Simulation summary

| crystal | case | method | remark | result |
|---|---|---|---|---|
| hydrogen-terminated Si(001)-2×1 surface, in-plane strain −3.0% (positive = tensile) | reaction H* + H* → H2(g) (recombinative desorption; both atoms leave one Si atom) with both atoms from the first of two neighbouring top atoms that aren't dimerised (SiH-H and SiH-H), slab model with a 2.22 nm² lateral cell | transition-state theory on rev-vdW-DF2//r2SCAN+rVV10 | r2SCAN+rVV10 missed its lab check on barriers | log10 of the rate constant in s⁻¹ at 400 °C 1.5; log10 of the rate constant in s⁻¹ at 600 °C 4.6; log10 of the rate constant in s⁻¹ at 800 °C 6.5; log10 of the rate constant in s⁻¹ at 1000 °C 7.9 |
| H/Si(110) surface, H-covered everywhere but the reaction site | reaction Cl* + H* → HCl(g) (recombinative desorption) at two bonded surface atoms (Si-Cl and Ge-H), slab model with a 1.25 nm² lateral cell | transition-state theory on rev-vdW-DF2//r2SCAN+rVV10 | r2SCAN+rVV10 missed its lab check on barriers; the products lie above the transition state | log10 of the rate constant in s⁻¹ at 400 °C -2.5; log10 of the rate constant in s⁻¹ at 600 °C 1.2; log10 of the rate constant in s⁻¹ at 800 °C 3.5; log10 of the rate constant in s⁻¹ at 1000 °C 5.1 |
| silanol-terminated SiO2(101) in the α-cristobalite structure, αOH = 4.9 OH/nm² (single silanols only) | reaction O-Ru(EtCp)* + H2O → O-Ru(OH)* + EtCpH (co-reactant's ligand exchange; following O-H* + Ru(EtCp)(dmpd) → O-Ru(EtCp)* + Hdmpd; the grafted Ru is bonded to one O and one OH of the surface; dmpd = 2,4-dimethylpentadienyl), slab model with a 1.63 nm² lateral cell | transition-state theory on r2SCAN+rVV10 | this method missed its lab check on barriers; a lower path may exist; a spin crossing wasn't calculated; the products lie above the transition state | log10 of the surface reaction rate constant in s⁻¹, starting from the adsorbed state, at 400 °C 5.4 |
| OH/NH-terminated β-Si3N4(0001) (6.0 OH/nm², 6.0 NH/nm²) | etch step (*N)2(*NH)SiF + HF(g) + HF(g) → (*N)(*NH)SiF2 + *NH + HF(g) (HF breaking the Si-N back bond (to *N), with a second HF as the proton's relay), simulation box with 1.50 nm² in-plane area | transition-state theory on HSE06-D3(BJ)//r2SCAN+rVV10 with a ωB97M-V cluster correction | r2SCAN+rVV10 missed its lab check on barriers; the surface is metastable, as it has a lower form | log10 k (k in s⁻¹, reaction from the adsorbed state, 25 °C) -6.7; log10 k (k in s⁻¹, reaction from the adsorbed state, 250 °C) 1.3; log10 k (k in s⁻¹, reaction from the adsorbed state, 600 °C) 5.5 |
| otherwise clean Ge(001)-2×1 with its in-plane lattice constant strained by −3.0% | reaction Cl* + H* → HCl(g) (recombinative desorption) at neighbouring atoms of two dimers in one row (Ge-Cl and Ge-H), slab model with a 2.41 nm² lateral cell | transition-state theory on rev-vdW-DF2//r2SCAN+rVV10 | r2SCAN+rVV10 missed its lab check on barriers; a state with two lone dangling bonds may have a lower, spin-polarized form; the products lie above the transition state | log10 of the rate constant in s⁻¹ at 300 °C 3.8; log10 of the rate constant in s⁻¹ at 400 °C 5.1; log10 of the rate constant in s⁻¹ at 500 °C 6.1 |
| otherwise H-capped GaN(0001) (in-plane strain ε = −1.5%) | reaction CH3* + H* → CH4(g) (recombinative desorption) at two neighbouring top atoms (Ga-CH3 and Ga-H), fractional H surface coverage 0.75, slab supercell with 1.02 nm² surface area per side | transition-state theory on RPBE//r2SCAN+rVV10 | r2SCAN+rVV10 missed its lab check on barriers | log10 of the rate constant in s⁻¹ at 700 °C 1.0; log10 of the rate constant in s⁻¹ at 900 °C 3.0; log10 of the rate constant in s⁻¹ at 1100 °C 4.5 |
| otherwise H-passivated 4H-SiC(11-20) | reaction BH2* → BH* + H* (decomposition of an adsorbed fragment; the group's H moves to a surface C atom that is bonded to its site) at two bonded surface atoms (Si-BH2 and bare C), slab model with a 1.07 nm² lateral cell | transition-state theory on rev-vdW-DF2//r2SCAN+rVV10 | r2SCAN+rVV10 missed its lab check on barriers; other bonds change too; the surface rearranged as it relaxed | common logarithm of the rate constant in s⁻¹ for going from the path's initial state over the barrier at 1100 °C 6.5; common logarithm of the rate constant in s⁻¹ for going from the path's initial state over the barrier at 1350 °C 7.5; common logarithm of the rate constant in s⁻¹ for going from the path's initial state over the barrier at 1600 °C 8.3 |
| otherwise uncovered (10-10) surface of AlN | reaction NH2* → NH* + H* (decomposition of an adsorbed fragment; the group's H moves to a surface N atom that is three or more bonds from its site, and its N atom bonds to a surface Al atom that is two bonds from its site) at two bonded surface atoms (Al-NH2 and N-H), slab model with a 1.23 nm² lateral cell | transition-state theory on r2SCAN+rVV10 | this method missed its lab check on barriers | log10 k (s⁻¹) for barrier crossing starting from an intermediate, 1100 °C 7.8; log10 k (s⁻¹) for barrier crossing starting from an intermediate, 1350 °C 8.6; log10 k (s⁻¹) for barrier crossing starting from an intermediate, 1600 °C 9.2 |